Task: estimate the r2SCAN result for AuGaP4 (gold gallium phosphide) (C2221).
Answer: crystallographic density Dx 5.31 g/cc and E_coh 3.47 eV atom⁻¹

Q: What does r2SCAN give for Pa3Tc3Ga8 (Immm)?
A: The calculated Eg is 0.0 eV.